With r²SCAN, we obtain for SnO2 (P42/mnm) with Pb on 4.17% of the Sn sites (1.1×10²¹ cm⁻³) (periodic array of neutral dopants, at the undoped r2SCAN lattice, site symmetry mmm) (remark: not checked against measurements) a mean nearest-neighbour distance of lead of 2.138 Å, a minimum nearest-neighbor bond length d_min of Pb of 2.123 Å, a maximum Pb–ligand bond length of 2.146 Å, a Pb off-center displacement of 0.00 Å and a mean radius R_1 of the replaced atom's first coordination shell in the dopant-free host of 2.064 Å.